Simulation summary

- Ca23PdSn4O32 (Cmmm): r2SCANh calculated electronic band gap 1.3 eV